GaInAs2 structure under an imposed strain of −0.7%
functional: VASP (HSE06, coarse mesh)
log10 of the direct hole Auger coefficient Cp: -27.72 cm⁶/s
height of the lowest X or L valley: 0.576 eV

GaIn3As3P structure under an imposed strain of −1.15%
functional: golden rule with model ε(q) on k·p from HSE with spin-orbit coupling, exact exchange interpolated by composition
log10 of the direct hole Auger coefficient Cp: -28.25 cm⁶/s

InAs structure under an imposed strain of +1.3%
functional: golden rule with model ε(q) on k·p from HSE with spin-orbit coupling, exact exchange interpolated by composition
log10 of the direct hole Auger coefficient Cp: -26.51 cm⁶/s

GaSb structure under an imposed strain of +1.4%
functional: golden rule with model ε(q) on k·p from HSE with spin-orbit coupling, exact exchange interpolated by composition
log10 of the direct hole Auger coefficient Cp: -28.93 cm⁶/s